Computed values

HfZr3O8 (space group C2/m)
functional: r2SCAN meta-GGA
ρ: 6.291 g/cm^3
mean distance to the closest neighbouring atom: 2.090 Å
a-axis lattice constant: 9.709 Å
unit-cell edge length b: 6.493 Å
unit-cell edge length c: 4.858 Å
angle between the a and c axes of the conventional cell: 90.06 degrees

Ta₈Li (space group I4/mmm, No. 139)
functional: r2SCAN meta-GGA
near-Fermi-level density of states (DOS, window half-width ≈ 0.2 eV): 1.006 states/eV per atom